Calculated properties

Formula & Space group & Functional & Result \\
\hline
Cu2Zn3Ga & P-3m1 & r2SCAN & volume per atom 13.2 Å3/atom \\
Zr$_{3}$NbN$_{2}$ & Amm2, #38 & PBEsol & crystal density 7.25 g/cm³; formation energy ΔE$_{cp}$ relative to the most competing phases 67 meV/atom; D(E$_{F}$) 0.40 per eV per atom \\